When ScCoSi (P6̄2m, no. 189) is calculated with r²SCAN, the energy of the cheapest swap of two unlike atoms is 1.81 eV.

We ran r²SCAN on Ca₂Nb₂O₇ (calcium pyroniobate) (Fd3̄m, no. 227) and found that its energy of the cheapest swap of two unlike atoms is 0.75 eV.

When Tl₂Ga₂Se₃S (C2/c, no. 15) is calculated with r²SCAN, the energy of the cheapest swap of two unlike atoms is 2.36 eV.

We ran r2SCAN+rVV10 on HgSb₂O₆ (P3̄1m, no. 162) (elements: metals) and found that its energy of the cheapest swap of two unlike atoms is 4.88 eV.